Computed values

- indium gallium zinc oxide (R3m), Gd_In center, 1 × 10²⁰ neutral defects per cm³, ordered configuration, averaged over crystal directions: HSE06 (partly with r2SCAN force constants) + T-matrix and Boltzmann transport (remark: the same calculation in r2SCAN missed its lab check; the real, disordered material conducts heat much less well; probably a little high, from the phonon mesh) relative decrease in lattice thermal conductivity κ_L at 300 K 9.5 %, excess thermal resistivity at 300 K 4.3 m K/kW
- 4H-silicon carbide, Ga_C center, 4H phase, C h-site, charge state 0, spin moment 1 μ_B per defect, defect density 1e20 cm^-3, averaged over crystal directions: PBEsol (partly with r2SCAN force constants) + T-matrix and Boltzmann transport (remark: the same calculation in r2SCAN missed its lab check; leaves out scattering by the defect's spin or reorientation; rough, as its electronic state depends on the k-points; sensitive to a small gap between the defect's levels) relative decrease in lattice thermal conductivity κ_L at 300 K 71 %, excess thermal resistivity at 300 K 5.7 m K/kW
- alpha-aluminum oxide, Si_i center, q = +2, defect density 1×10²⁰ cm⁻³, without phonon-carrier scattering, orientational average: r2SCAN + T-matrix and Boltzmann transport (remark: this method missed its lab check on dopants that give free carriers; the defect's scattering is probably a little low) relative decrease in lattice thermal conductivity κ_L at 300 K 35 %, excess thermal resistivity at 300 K 14 m K/kW
- C (Fd-3m), Bi on C's site, neutral, 1 unpaired electron, 1e20 defects/cm³: HSE06 (partly with r2SCAN force constants) + T-matrix and Boltzmann transport (remark: the same calculation in r2SCAN missed its lab check; leaves out scattering by the defect's spin or reorientation; from a small supercell, whose images affect the defect strongly) relative decrease in lattice thermal conductivity κ_L at 300 K 85 %, excess thermal resistivity at 300 K 2.2 m K/kW
- bixbyite indium(III) oxide, Ca_In center, indium site of C2 point symmetry, charge q = +1, scattering from mobile carriers omitted, [defect] = 1 × 10²⁶ m⁻³: PBEsol (partly with r2SCAN force constants) + T-matrix and Boltzmann transport (remark: the same calculation in r2SCAN missed its lab check on dopants that give free carriers; the defect's scattering is probably a little low) relative decrease in lattice thermal conductivity κ_L at 300 K 17 %, excess thermal resistivity at 300 K 16 m K/kW
- zinc-blende GeSi (F-43m), W on Ge's site, ordered model, charge -2, no free-carrier scattering, 1e20 defects/cm³: HSE06 (partly with r2SCAN force constants) + T-matrix and Boltzmann transport (remark: the same calculation in r2SCAN missed its lab check on dopants that give free carriers; from a small supercell, whose images affect the defect strongly; the real, disordered material conducts heat much less well) relative decrease in lattice thermal conductivity κ_L at 300 K 67 %, excess thermal resistivity at 300 K 15 m K/kW